gaseous WCl5(AsH3) was studied in PBE0-D3(BJ), where its dipole moment equals 4.58 D, its HOMO energy equals -6.70 eV, its calculated HOMO-LUMO gap equals 2.42 eV, its zero-point energy equals 82.5 kJ/mol, its standard entropy at 298 K equals 490 J/(mol K) and its harmonic wavenumber of the strongest infrared band equals 353 cm-1.
the gas-phase reaction HfBr(NMe2)3 → Hf(NMe2)3 + Br was studied in CCSD(T)//PBE0-D3(BJ) (remark: not checked against measurements), where its bond dissociation enthalpy at 298 K equals 484.8 kJ/mol.
Within ωB97M-V//ωB97X-D3(BJ), the reaction WOCl3⁺(g) → WCl3(g) + O⁺(g) (remark: not checked against measurements) is found to have a dissociation energy at 0 K of 12.48 eV.
the TiF⁺ + F + 2e⁻ channel in electron ionization of gaseous TiF2 was studied in CCSD(T)//ωB97X-D3(BJ) (remark: not checked against measurements), where its thermochemical threshold energy at 0 K equals 13.51 eV.
Within r2SCAN+rVV10, the reaction N-H* + RuCp2 → N-Ru(C5H5)* + CpH (RuCp2 = bis(cyclopentadienyl)ruthenium) at a full inhibitor layer of acetic acid (bound by AcOH + NH2* → C2H3O2* + NH3; 4.3 per nm²) on amorphous Si3N4, surface groups: 4.3 NH2/nm² + 4.3 NH/nm² (1.16 nm² supercell) (remark: not checked against measurements; its edge-sharing tetrahedra may be unusually reactive; one patch of a glass that a learned potential made; the slab has a lower form) is found to have a transition-state energy (relative to the separated reactants) of 2.59 eV, an activation barrier (from the adsorbed state) of 3.35 eV, a shift of the transition-state energy by the inhibitor (inhibited less uninhibited surface, each at its best site) of 0.83 eV, a reaction energy (from the separated reactants to the adsorbed products) of 1.53 eV and a reaction energy (from the separated reactants to the separated products) of 2.89 eV.
antipolar orthorhombic (Pbca) ZrO2 with Y on 12.5% of the cation sites and compensating vacancies on 3.12% of the O sites, with the dopants filling adjacent cation planes in turn, normal to the polar phase's c axis (no applied stress or strain, modeled with a Zr28Y4O62 cell) was studied in r2SCAN+rVV10, where its mean Bader charge of Y equals 2.25 e, its mean Bader charge of Zr equals 2.68 e and its mean Bader charge of O equals -1.36 e.
a free-standing (001)-cut membrane of rutile-structured TiO2 (P42/mnm) comprising 10 cationic layers (lattice relaxed parallel to the surface, original as-cut areas, both faces bare) was studied in r2SCAN+rVV10 (remark: the same calculation in HSE06 missed its lab check; the k-mesh can miss a band edge), where its ionisation energy (from the bulk band edge, mean of both faces) equals 5.98 eV.
Within HSE06 hybrid DFT, an O vacancy near the interface of SiO2 on Si0.75Ge0.25(001) strained to Si (0.3 Å into the Si0.75Ge0.25 from interface 1, at a site bonded to 2 Si, Fermi level at the VBM of Si0.75Ge0.25, against O2 molecules) (remark: one site in one model; not checked against measurements) is found to have a formation energy (charge 0) of 4.99 eV.
Within r2SCAN ΔSCF on r2SCAN+rVV10 geometries, a C atom (bonded to 3 H and C) of intact adsorbed acetic acid on bare Co(0001) slab (adsorbate coverage of 1.19 per nm²) (remark: not checked against measurements; the hole is probably overscreened in this small cell) is found to have a core-level C 1s binding-energy shift (relative to C bonded to 3 H and C in gaseous AcOH, after adding the adsorbate-free surface's work function) of -0.51 eV and a final-state (screening) part of the C 1s shift (relative to C bonded to 3 H and C in gaseous AcOH, after adding the adsorbate-free surface's work function) of -2.13 eV.
The (N(O)–V(O)) defect complex in magnesium oxide (space group Fm-3m) (defect charge of +1) was studied in r2SCAN meta-GGA (remark: such values missed their lab check), where its initial-state O 1s binding-energy shift from the perfect crystal (mean over 4 atoms 3.8 Å from the defect's centre) equals 0.68 eV and its initial-state O 1s binding-energy shift from the perfect crystal (one atom 4.3 Å from the defect's centre) equals 0.69 eV.
Within HSE06 on r2SCAN+rVV10 geometries, wz-AlN:Zn,Si with 8.33% Zn and 8.33% Si as percentages of all cation sites ((0001)-oriented film at -1% biaxial strain, single Al40Zn4Si4N48 special quasirandom structure) (remark: this method missed its lab check) is found to have a calculated band gap (counting any defect levels) of 4.81 eV.
Within RPBE//rev-vdW-DF2, MoCp(CO)(NO) adsorbed on Mo(110) (remark: the same calculation in rev-vdW-DF2 missed its lab check) is found to have a formation energy (against Mo(s), CH4(g), H2O(g), NH3(g) and H2(g)) of 7.54 eV.
HfCl4 adsorbed on a full inhibitor layer of methanethiol (bound by MeSH → CH3S* + ½ H2; 6.1 per nm²) on Cu(111) (clean surface) (1.48 nm² supercell) was studied in optB88-vdW//r2SCAN+rVV10 (remark: not checked against measurements; the inhibitors move aside, over an unknown barrier), where its molecular adsorption energy (negative if bound) equals -0.89 eV.
Within RPBE, one Ru adatom on F/TiN(111) (θ_F = 1 ML, F on the sites of the next N layer) (any adsorbate–surface reaction included) (remark: the same calculation in r2SCAN+rVV10 missed its lab check; it reacts with the surface, and a lower structure may well be missing; an idealized termination) is found to have a binding energy against the free atom (positive if bound) of 1.93 eV.
Within PW6B95-D3(BJ)//ωB97X-D3(BJ), the metathesis reaction WOCl4 + Al(CH3)3 → WO(CH3)Cl3 + Al(CH3)2Cl in the gas phase (remark: not checked against measurements) is found to have a reaction enthalpy at 298 K of -68.3 kJ/mol.
Within r2SCAN+rVV10, the reaction P-O + NH3 → P-NH2 + H-O of one molecule with one P-O bond in BPSG oxide with atomic ratios B/Si = 3/14 and P/Si = 2/14 (simulation cell Si28B6P4O75) (at the TS of one bond taken as typical, 1.57 Å long, attacked P 4-fold coordinated by O, leaving O attached to 1 P and 1 Si at 138° from the bond) (remark: the glass is a bond-switching model; the highest of 2 saddles; the H passes by way of another atom; a higher saddle may lie on the way) is found to have a Bader charge of the attacked P of 3.66 e, a Bader charge of the leaving O of -1.57 e, a Bader charge of the molecule's N of -1.43 e and a Bader charge of the transferred H of 0.57 e.
Within HSE06 on r2SCAN geometries, an O atom (bonded to 3 In; 3.91 Å from the defect) at interstitial H (charge -1; as a hydroxyl; nearest metals In at 2.6 Å, In at 2.6 Å, In at 2.8 Å, In at 2.9 Å and In at 3.0 Å) in amorphous form of In2O3 (remark: such values missed their lab check; a learned potential made the glass; it may ionize in a larger cell; metals trap two of the electrons, and in HSE06 such forms are almost never as stable as charge +1; includes a lasting rearrangement of the glass) is found to have a quadrupole coupling C_Q of ¹⁷O of 5.29 MHz.
Within RPBE on r2SCAN+rVV10 geometries, Ag single atom on pristine 1T-phase TiS2 monolayer, free-standing (remark: the same calculation in r2SCAN+rVV10 missed its lab check) is found to have a binding energy (at its deepest site, against the free atom, positive if bound) of 1.30 eV and an energy relative to the free atom (at the transition state for passing through) of 1.51 eV.
the gas-phase dissociative electron attachment e⁻ + SiMe2I2 → SiMeI2⁻ + CH3 was studied in PBE0-D3(BJ)//ωB97X-D3(BJ) (remark: not checked against measurements), where its thermochemical threshold energy at 0 K equals 1.16 eV.
A B(Ga) center in zinc-blende gallium phosphide was studied in r2SCAN meta-GGA, where its Bader charge of the B atom (defect charge 0) equals 0.53 e.
the Ti + Cd system (two neutral atoms in free space) (lowest state found, referenced to the free atoms) was studied in scalar-relativistic r2SCAN (remark: not checked against measurements; r2SCAN's free Ti atom has a configuration that isn't the lowest in CCSD(T)), where its interaction energy (1 Å apart) equals 138.2 eV, its interaction energy (1.1 Å apart) equals 91.42 eV, its interaction energy (1.2 Å apart) equals 61.29 eV, its interaction energy (1.3 Å apart) equals 41.54 eV, its interaction energy (1.4 Å apart) equals 28.45 eV and its interaction energy (1.5 Å apart) equals 19.45 eV.
Within PBEsol + transition-state theory with r2SCAN vibrations, a V(Pt) center in diplatinum silicide (space group I4/mmm) (remark: the same calculation in r2SCAN missed its lab check on diffusion in compounds) is found to have a log10 of the defect's own diffusion coefficient in cm²/s at 300 °C (in the basal plane) of -13.3.
Within optB86b-vdW on r2SCAN geometries, vacancy-assisted Mg migration in nickel monoaluminide (space group Pm-3m) (Al-site species + V_Al pair, chemical-potential range cut off by elemental precipitation or spontaneous vacancies, stability against other compounds not imposed) (remark: the same calculation in r2SCAN missed its lab check; an upper bound; diffusion in real samples may be far faster) is found to have an activation energy of diffusion with equilibrium vacancies (Ni-rich) of 2.59 eV and an activation energy of diffusion with equilibrium vacancies (Al-rich) of 3.65 eV.
Within r2SCAN meta-GGA, an O atom (bonded to 4 In; 3.27 Å from the defect) at interstitial H (charge +1; as a hydroxyl; nearest metals In at 2.7 Å, Ga at 2.7 Å, In at 2.7 Å, Ga at 2.8 Å and In at 2.9 Å) in amorphous In-Ga oxide (In:Ga = 1:1) (remark: such values missed their lab check; a learned potential made the glass; includes a lasting rearrangement of the glass) is found to have a quadrupole coupling C_Q of ¹⁷O of 2.47 MHz and a field-gradient asymmetry η of 0.76.